Task: estimate the DFT-r2SCAN result for a •N≡Ga2Al dangling bond with an added F, near the interface of SiO2 on polar-face Al0.25Ga0.75N (at a depth of 1.1 Å in Al0.25Ga0.75N, measured from interface 2 between its N face (000-1) and SiO2) (remark: one site in one model; the site was built around H, so may be tight; a lower structure may be missing; the passivant doesn't stay bonded at the defect; the defect moves or rebonds away from this site; not checked against measurements).
Answer: binding energy (positive if bound) relative to a free F atom (charge -1 before and after) 2.14 eV, binding energy (positive if bound) relative to a free F atom (Fermi level at mid-gap of Al0.25Ga0.75N) 2.14 eV and binding energy (positive if bound) relative to a free F atom (Fermi level at the CBM of Al0.25Ga0.75N) 3.18 eV

Task: estimate the DFT-r2SCAN result for an O vacancy in amorphous In-Ga oxide (In:Ga = 3:1) (180-atom sample no. 6) (remark: a learned potential made the glass; not checked against measurements; the RPA puts such levels lower in energy).
Answer: transition level below conduction band (+2/0, between each charge's most stable site) -0.50 eV